Within PBEsol, the band of the Si-O stretch of OH bonded to Si (mixed with the motion of the slab's own bonds; bend of OH bonded to Si; the higher in wavenumber of 2 such; 6 modes per cell) at the reacting site after the step O-H* + MoOCl4 → O-MoOCl3* + HCl on α-cristobalite SiO2(101) with 4.9 single silanols per nm² (1.6 nm² cell) (remark: such values missed their lab check in r2SCAN+rVV10; the product may have lower forms) is found to have a harmonic vibrational frequency (intensity-weighted average) of 957 cm^-1.